First-principles data

Compound, Space group, Case, Functional, Remark, Result
rock-salt InAs, #225, -, HSE06, -, D(E) averaged from about 0.2 eV below to about 0.2 eV above E_F 0.494 states/eV per atom; avg. Fermi velocity v_F 8.721 10⁵ m/s
Ti3Mo3Ge2Si, P-62m, "(10-10) surface, 18.1 Å film", LDA, -, D(E) averaged from about 0.2 eV below to about 0.2 eV above E_F 0.829 states/eV per atom
Ti5Sb3, -, "(101) film, about 7 Å thick, with Hf for the outermost Ti", mBEEF, -, D(E) averaged from about 0.2 eV below to about 0.2 eV above E_F 0.896 states/eV per atom
V₇W₂Mo₂(001) surface, #12, 5.7 Å film, optPBE-vdW, -, D(E) averaged from about 0.2 eV below to about 0.2 eV above E_F 1.106 states/eV per atom
In₂PAs(112̄0) surface, #187, 7.7 Å film, PBEsol, doubtful, D(E) averaged from about 0.2 eV below to about 0.2 eV above E_F 0.408 states/eV per atom
Mg4Au2In, R-3m, "(10-11) surface, 7.9 Å film", rev-vdW-DF2, doubtful, D(E) averaged from about 0.2 eV below to about 0.2 eV above E_F 0.351 states/eV per atom
CoGe, #62, -, optB86b-vdW, -, D(E) averaged from about 0.2 eV below to about 0.2 eV above E_F 0.777 states/eV per atom
Ir2CoAl4, R-3m, "(0001) surface, 13.3 Å film", HSE06, -, D(E) averaged from about 0.2 eV below to about 0.2 eV above E_F 0.438 states/eV per atom
FeTi2Si2, P4/mbm, -, r2SCAN, -, D(E) averaged from about 0.2 eV below to about 0.2 eV above E_F 0.442 states/eV per atom; spin polarization around the Fermi energy -19.19 %; maximum atom-resolved spin moment 2.303 μ_B
Ta2MoGe2Si4, C2, "(001) surface, 19.8 Å film", r2SCAN, -, D(E) averaged from about 0.2 eV below to about 0.2 eV above E_F 0.468 states/eV per atom
MnCu₂Al Heusler alloy(110) surface, -, 8.3 Å film, r2SCAN, -, D(E) averaged from about 0.2 eV below to about 0.2 eV above E_F 0.372 states/eV per atom; maximum atom-resolved spin moment 4.252 μ_B
Pd₂Cu₂Sn(100) surface, #12, 12.6 Å film, HSE06, -, D(E) averaged from about 0.2 eV below to about 0.2 eV above E_F 0.314 states/eV per atom